DFT results

[r²SCAN molecular dynamics] MgO (magnesia) [No. 225], Mg knock-on, PKA bonded to 6 O, 184-atom supercell, T = 0 K, recoil about 3° off [100] and 3° from the direction to a bonded neighbor, impact parameter 0.1 Å with the O atom 2.1 Å ahead: largest single-atom E_kin excluding the struck atom, following a recoil of 74 eV = 50.1 eV, largest single-atom E_kin excluding the struck atom, following a recoil of 88.7 eV = 60.8 eV, largest single-atom E_kin excluding the struck atom, following a recoil of 106 eV = 73.6 eV, largest single-atom E_kin excluding the struck atom, following a recoil of 117 eV = 81.3 eV, largest single-atom E_kin excluding the struck atom, following a recoil of 128 eV = 89.1 eV
[r²SCAN molecular dynamics] Al2O3 (aluminium oxide), O knock-on, corundum lattice, 190-atom box at 0 K, struck atom with 4 bonds to Al, knocked away from a bond partner roughly 3° off their bond line, 45° from heading straight at a bonded atom, inclined 60° to the c-axis, O atom 4.5 Å ahead lying 1.0 Å off the initial line of flight: largest single-atom E_kin excluding the struck atom, following a recoil of 11.9 eV = 1.4 eV, largest single-atom E_kin excluding the struck atom, following a recoil of 17.2 eV = 2.2 eV, largest single-atom E_kin excluding the struck atom, following a recoil of 20.6 eV = 2.7 eV, largest single-atom E_kin excluding the struck atom, following a recoil of 24.8 eV = 3.1 eV, largest single-atom E_kin excluding the struck atom, following a recoil of 29.7 eV = 2.9 eV, largest single-atom E_kin excluding the struck atom, following a recoil of 32.6 eV = 2.7 eV
[r²SCAN molecular dynamics] Si3N4 (silicon nitride), Si knock-on, structure: β-Si3N4, coordination: 4 N, cell: 182 atoms, temperature: 0 K, knock-on direction: [-0.9 -0.1 1 -0.09], angle from direction to a bonded neighbor: 56°, impact parameter: 1.3 Å to N 3.0 Å ahead: largest single-atom E_kin excluding the struck atom, following a recoil of 35.7 eV = 3.7 eV, largest single-atom E_kin excluding the struck atom, following a recoil of 42.8 eV = 3.7 eV, largest single-atom E_kin excluding the struck atom, following a recoil of 51.4 eV = 4.0 eV, largest single-atom E_kin excluding the struck atom, following a recoil of 61.6 eV = 4.4 eV, largest single-atom E_kin excluding the struck atom, following a recoil of 74 eV = 4.8 eV, largest single-atom E_kin excluding the struck atom, following a recoil of 81 eV = 7.5 eV
[r²SCAN molecular dynamics] SiGe [No. 216], Si knock-on, PKA bonded to 4 Ge, 144-atom supercell, T = 0 K, recoil about 3° off [100] and 53° from the direction to a bonded neighbor, impact parameter 1.8 Å with the Ge atom 4.2 Å ahead: largest single-atom E_kin excluding the struck atom, following a recoil of 20.6 eV = 5.7 eV